Simulation summary

compound, space group, case, method, result
WMoS3Te, "P3m1, no. 156", -, PBE+D3(BJ), ΔEf -0.8 eV atom⁻¹
Ga3AlO6, "Cm, no. 8", [001] axis strained uniaxially by -1%, LDA, E_strained − E_unstrained 0.750 meV/atom; uniaxial normal stress (compression negative) -2.379 GPa
BiSbSe3, -, free-standing 2D crystal, PBE, mean nearest-neighbour distance 2.884 Å; thickness d from the bottommost to the topmost atom 6.975 Å; length of lattice vector a 4.124 Å; average distance from the Se site to its first coordination shell 2.955 Å
SnSiO4, "Cmmm, no. 65", "(001) biaxial strain, ε = +2%", PBEsol+D3(BJ), direction-averaged hole mass mh (harmonic mean) 1.395 m0